Calculated properties

Calculations on ScMg5 (space group Cmmm, no. 65) with r2SCAN meta-GGA yield an interband ε_2 at 3 eV of 11 and an interband ε_2 at 5 eV of 1.6.